Simulation summary

PET-OMat-S (machine-learned potential) run on Au3Al2(100) slab (Pnma), 11.9-Å-thick slab finished: γ_surf = 1.03 J/m²
DFT (r2SCAN) run on NaLi2CrO4(100) slab (I-42m), 12.5-Å-thick slab finished: γ_surf = 0.76 J/m²
SG4 run on Au3In2Bi2(001) slab (C2/m), 11.5-Å-thick slab (remark: doubtful: it includes the strain energy of another functional's geometry) finished: γ_surf = 0.35 J/m²
r2SCAN+SOC run on orthorhombic PtSi (Pnma), (110) surface, 6.1 Å film (remark: doubtful: it includes the strain energy of another functional's geometry) finished: γ_surf = 1.55 J/m²
r2SCAN+SOC run on Zr4TiIn5(110) slab (P4/mmm), 8.7-Å-thick slab (remark: doubtful: it includes the strain energy of another functional's geometry) finished: γ_surf = 1.34 J/m²
SG4 run on Cd2HgSe2Te(010) slab (Cm), 4.4-Å-thick slab (remark: doubtful: it includes the strain energy of another functional's geometry) finished: γ_surf = 0.18 J/m²
DFT (PBEsol) run on Ra2PdO3(010) slab (Immm), 8.2-Å-thick slab finished: γ_surf = 0.84 J/m²
HSE12 run on Y5CS5(100) slab (C2/m), 5.7-Å-thick slab (remark: doubtful: it includes the strain energy of another functional's geometry) finished: γ_surf = 1.44 J/m²
DFT (r2SCAN) run on Rh2Pt (I4/mmm), (101) surface, 10.5 Å film finished: γ_surf = 2.32 J/m²
HISS run on TlHBr2(100) slab (I4/mcm), 14.7-Å-thick slab (remark: doubtful: it includes the strain energy of another functional's geometry) finished: γ_surf = -0.04 J/m²
PET-OMat-S (machine-learned potential) run on RuNi3Al4(110) slab (P4/mmm), 6.2-Å-thick slab finished: γ_surf = 1.69 J/m²
r2SCAN+rVV10 run on VPt3(001) slab (P21/m), 8.9-Å-thick slab (remark: doubtful) finished: γ_surf = 2.24 J/m²
DFT (r2SCAN) run on BaAsF(001) slab (Cmcm), 4.3-Å-thick slab finished: γ_surf = 0.54 J/m²
DFT (r2SCAN) run on Ca4AuAgN2 (Amm2), (010) surface, 7.0 Å film finished: γ_surf = 1.17 J/m²
hybrid DFT (HSE06) run on LuNiAl2 (Cmcm), (001) surface, 10.2 Å film (remark: doubtful: it includes the strain energy of another functional's geometry) finished: γ_surf = 1.98 J/m²
hybrid DFT (HSE06) run on Ti6WO12(10-11) slab (R-3), 11.3-Å-thick slab (remark: doubtful: it includes the strain energy of another functional's geometry) finished: γ_surf = 0.85 J/m²
DFT (PBEsol) run on VNiGa(11-20) slab (P-6m2), 4.1-Å-thick slab finished: γ_surf = 2.02 J/m²
SevenNet-l3i5 (machine-learned potential) run on MgYSc(100) slab (P4/nmm), 8.4-Å-thick slab finished: γ_surf = 0.82 J/m²
DFT (r2SCAN) run on BaLa2Zn3(110) slab (P4/mmm), 10.7-Å-thick slab finished: γ_surf = 0.65 J/m²
AM05 run on Ag4Cu(101) slab (P4/nmm), 11.3-Å-thick slab (remark: doubtful: it includes the strain energy of another functional's geometry) finished: γ_surf = 1.26 J/m²
DFT (r2SCAN) run on CaRuNiGa2(100) slab (I-4m2), 8.3-Å-thick slab finished: γ_surf = 1.57 J/m²
vdW-DF-C09 run on La2ZnIrO6 (P21/c), (010) surface, 11.5 Å film (remark: doubtful: it includes the strain energy of another functional's geometry) finished: γ_surf = 1.71 J/m²
hybrid DFT (HSE06) run on HfNbPd(100) slab (P4/nmm), 5.1-Å-thick slab (remark: doubtful: it includes the strain energy of another functional's geometry) finished: γ_surf = 2.23 J/m²
BEEF-vdW run on Sr4In2Ga(10-11) slab (R-3m), 14.3-Å-thick slab (remark: doubtful: it includes the strain energy of another functional's geometry) finished: γ_surf = 0.60 J/m²
DFT (r2SCAN) run on Ru4Pt3(110) slab (I4/mmm), 9.5-Å-thick slab finished: γ_surf = 2.83 J/m²
DFT (PBEsol) run on TiWB2(010) slab (Pmc21), 13.4-Å-thick slab finished: γ_surf = 4.35 J/m²
MS-B86bl run on Ba3SnCl2 (Immm), (001) surface, 13.7 Å film (remark: doubtful: it includes the strain energy of another functional's geometry) finished: γ_surf = 0.10 J/m²
HSE12s run on RbCrVCl6(11-20) slab (P312), 6.2-Å-thick slab (remark: doubtful: it includes the strain energy of another functional's geometry) finished: γ_surf = 0.20 J/m²
DFT (r2SCAN) run on MgZnSe2(110) slab (I-42d), 4.1-Å-thick slab finished: γ_surf = 0.40 J/m²
MS0 run on MgBeZnTe3(11-20) slab (P3m1), 6.4-Å-thick slab (remark: doubtful: it includes the strain energy of another functional's geometry) finished: γ_surf = 0.33 J/m²
DFT (r2SCAN) run on HgMgTe2 (R3m), (11-20) surface, 9.2 Å film finished: γ_surf = 0.26 J/m²
optB86b-vdW run on Pb2SnSeTe2(11-20) slab (P3m1), 8.9-Å-thick slab (remark: doubtful: it includes the strain energy of another functional's geometry) finished: γ_surf = 0.45 J/m²